DFT results

At the phonons at Γ and the response to a field (r2SCAN+rVV10) level, In₂Al₂SnTe₄ (C2, No. 5) (temperature: 600, bands: hse06, carriers: electrons, doping: 19) shows an εs (AMSET input) of 12.0 and an effective polar-optical-phonon (POP) energy of 20 meV.
At the DFT-HSE06 level, ThOS (P4/nmm) (wavelength: 193) shows a n(193 nm, HSE06) of 2.81 and an optical birefringence at a wavelength of 193 nm based on the HSE06 electronic structure of 0.347.
According to DFT-r2SCAN, Hf₂Ni₂GaSb (I4̄2d, No. 122) has a rigidity modulus of 87 GPa and an E of 216 GPa.
At the DFT-r2SCAN level, TiCu₃ (Pmmn, No. 59) shows a rigidity modulus of 58 GPa and an E of 156 GPa.